First-principles data

Rb3LuGe2O7 in No. 194 / r2SCANh / formation energy from the elements: -2.33 eV/atom
KCuIn2O4 in No. 164 / r2SCAN+U / formation energy from the elements: -1.65 eV/atom
AuCd-type MoIr, spin-orbit: if heavy / the Boltzmann equation for a metal (r2SCAN, scaled by Ziman's formula, with PBEsol's spin-orbit correction) / electrical resistivity due to phonon scattering at 77 K in the Ziman approximation, using r2SCAN with any correction for spin-orbit interaction: 1.77 uOhm cm
LiSrPO4 in No. 159 / r²SCAN / maximum longitudinal piezoelectric constant e33: 0.24 C/m2 / d33,max: 3.1 pC/N / maximum piezoelectric voltage constant g33: 48.4 mV m/N / maximum shear-mode piezoelectric charge coefficient: 6.1 pC/N / piezoelectric d coefficient for hydrostatic loading: 0.3 pC/N / max. k_t²: 0.8 %
TiRu3O8 in Immm / r²SCAN / G-modulus: 102 GPa / Young modulus: 270 GPa
LiCuAs2 in Pna21 / HSE06 / formation energy from the elements: -0.34 eV/atom
O3-NaCoO2 in No. 166 / r2SCAN+U / compression modulus: 159 GPa
Sr2RuC18H18Br6 in No. 147 / r2SCAN+rVV10 / compression modulus: 41 GPa